At the rev-vdW-DF2 level, P substituting for Sn in α-SnO (space group P4/nmm) (1 in 16) shows a substitutional energy of 1.14 eV.
At the r2SCAN meta-GGA level, Li substituting for Bi (site 2 of 2) in BiTaO4 (space group P-1) (1 in 4) shows a substitutional energy of 1.67 eV.
At the HSE06 hybrid DFT level, Ni on the Si site (Ni_{Si}) (next to 6 Hf and 2 Si) in hafnium disilicide (space group C2/c) (sublattice concentration 1/20) shows a substitutional energy of -0.30 eV.
According to r2SCAN meta-GGA, Hg on the Zn site (Hg_{Zn}) (site 3 of 3) in Zn11Ca (space group I41/amd) (sublattice concentration 1/22) has a substitutional energy of 0.45 eV.
According to SevenNet-l3i5 (machine-learned potential), Ba on the La site (Ba_{La}) in Al4GaAu3La2 (space group C222) (sublattice concentration 1/6) has a substitutional energy of 1.02 eV.
According to HSE06 hybrid DFT, Mo substituting for Ta (site 2 of 3) in TiTa5C3 (space group R3) (1 in 20) has a substitutional energy of 0.83 eV.
At the PET-OMAD-S (machine-learned potential) level, Sn substituting for Al in Ag2CuAl (space group P4mm) (1 in 8) shows a substitutional energy of 0.91 eV.
At the r2SCAN meta-GGA level, Hf substituting for Ti in TiNi2Si6 (space group P-3m1) (1 in 4) shows a substitutional energy of 0.07 eV.
At the PET-OMat-S (machine-learned potential) level, Sn on the Ni site (Sn_{Ni}) in NiPt2Fe (space group P4/mmm) (sublattice concentration 1/8) shows a substitutional energy of -0.04 eV.
According to DFT-LDA, As on the Se site (As_{Se}) in ordered PbSe0.5Te0.5 (space group R3m) (sublattice concentration 1/7) (remark: doubtful: it includes the strain energy of another functional's geometry) has a substitutional energy of 1.44 eV.
At the r2SCAN+SOC level, Hg on the Zn site (Hg_{Zn}) (site 2 of 2) in Zn4Pd5Zr (space group P4/mmm) (sublattice concentration 1/16) (remark: doubtful: it includes the strain energy of another functional's geometry) shows a substitutional energy of 1.05 eV.
According to r2SCAN meta-GGA, Zn on the Sn site (Zn_{Sn}) in SnRh3 (space group Pm-3m) (sublattice concentration 1/8) (remark: doubtful) has a substitutional energy of 0.67 eV.
According to r2SCAN+D3(BJ), Br on the Te site (Br_{Te}) in PdCs2SeTe (space group Cm) (sublattice concentration 1/7) (remark: doubtful: it includes the strain energy of another functional's geometry) has a substitutional energy of -0.40 eV.
According to DFT (PBEsol), Ge on the Sb site (Ge_{Sb}) in ordered AlAs0.5Sb0.5 (space group C2/m) (sublattice concentration 1/18) has a substitutional energy of 0.30 eV.
According to HSE06 hybrid DFT, Zr on the Nb site (Zr_{Nb}) in NbTa2CN2 (space group P3m1) (sublattice concentration 1/4) has a substitutional energy of 0.44 eV.
At the r2SCAN+rVV10 level, Sn on the Zn site (Sn_{Zn}) in ZnNi9Sb2 (space group P4/mmm) (sublattice concentration 1/4) (remark: doubtful: it includes the strain energy of another functional's geometry) shows a substitutional energy of 0.05 eV.